Calculated properties

formula; space group; theory; intensity reflection coefficient at 450 nm [%]; intensity reflection coefficient at 550 nm [%]; intensity reflection coefficient at 633 nm [%]; intensity reflection coefficient at 650 nm [%]
Ba2MgAg3Al4; P-4m2; DFT-r2SCAN; 47; 62; 63; 65
Co₂Np; R3m, no. 160; DFT-r2SCAN; 57; 58; 59; 60
AgCu₄Sr; Cmmm, no. 65; DFT-r2SCAN; 55; 61; 70; 71
Au₅Y₆; Immm, no. 71; DFT-r2SCAN; 30; 52; 58; 60
MgRuAs; Pnma; DFT-r2SCAN; 50; 45; 46; 46
Ag₆Mg₅Ca; Immm, no. 71; DFT-r2SCAN; 84; 85; 85; 85
Ta4W3Ru; Pmmm; DFT-r2SCAN; 54; 56; 58; 59
Y3SnSe2; C2/c; r2SCAN+rVV10; 36; 35; 34; 34